Simulation summary

PBEsol ΔSCF on r²SCAN geometries predicts that Mg on Si's site next to interstitial K in α-quartz SiO2 [P3221] (charge -1, atom: Mg with 4 O at 1.85 to 1.95 Å, part of the defect) (remark: such values missed their lab check, which had only other elements; the frozen core may make Mg's shifts 10 to 20% too large) has a Mg 2p core-level shift with respect to Mg_Si in the -2 charge state of 1.35 eV. HSE06 on r²SCAN+rVV10 geometries predicts that Zn/Si co-substituted wurtzite AlN with cation-site fractions of 8.33% Zn and 8.33% Si ((0001) film at +3% biaxial strain, one quasi-random Al40Zn4Si4N48 cell) (remark: this method missed its lab check) has a computed E_g (counting any defect levels) of 4.2 eV. r²SCAN with HSE06 band edges gives Ru replacing Si in 3C-silicon carbide [F-43m] (remark: less sure for a partly filled d or f shell) a (+/2+) level relative to the valence band maximum of 0.36 eV, a (+/2+) level's depth below the conduction band minimum of 1.87 eV, a (0/+) level relative to the valence band maximum of 1.03 eV and a (0/+) level's depth below the conduction band minimum of 1.20 eV. rev-vdW-DF2 predicts that the formation of CH3C(O)CHC(CH2)O* and H* from acac* on the Cu(111) slab (acac: acetylacetonate) (remark: this method missed its lab check) has an activation energy from the adsorbed reactant of 1.16 eV. HISS predicts that N on O's site in amorphous In-Ga-Zn oxide (In:Ga:Zn = 3:1:2) (at an O site originally bonded to In at 2.07 Å, In at 2.13 Å, In at 2.15 Å, Fermi level at the conduction band minimum, against ½N2 and ½O2) (remark: a learned potential made the glass; not checked against measurements, and a related check on crystals missed; one site in one model; includes a lasting rearrangement of the glass) has a formation energy in charge state +1 of 5.93 eV. LDA gives a 5-layer stack of MoS2 in AbA BaB CbC BcB CbC stacking (sites lettered from the bottom, anions in capitals) (remark: not checked against measurements) an avg. ESP at layer 2 atoms minus avg. ESP at layer 1 atoms (bottom-up numbering) of 15.4 mV, an avg. ESP at layer 3 atoms minus avg. ESP at layer 2 atoms (bottom-up numbering) of 81.2 mV, an avg. ESP at layer 4 atoms minus avg. ESP at layer 3 atoms (bottom-up numbering) of -0.6 mV and an avg. ESP at layer 5 atoms minus avg. ESP at layer 4 atoms (bottom-up numbering) of -12.9 mV. rev-vdW-DF2 predicts that Zn(N(CH3)2) adsorbed on Mo(110) has a Bader net charge Q_ads of -0.36 e, a Δφ on adsorption at 1.12 nm² per adsorbate of -0.57 eV and a highest harmonic wavenumber of the adsorbate of 2970 cm-1. PW6B95-D3(BJ)//ωB97X-D3(BJ) predicts that the gas-phase addition pathway from WO2Cl2 + H2 to W(OH)2Cl2 (remark: not checked against measurements; strong spin-orbit coupling is left out) has a Δ_rH(298 K) of 107.5 kJ/mol.